Computed values

| Crystal | Symmetry | Theory | Result |
|---|---|---|---|
| HfO<sub>4</sub>Si | I4<sub>1</sub>md, no. 109 | DFT (PBE) | electron effective mass 0.48 electron masses |
| CaCu5-type Cu<sub>5</sub>La | - | r2SCAN meta-GGA | volume 15.5 Å³ per atom |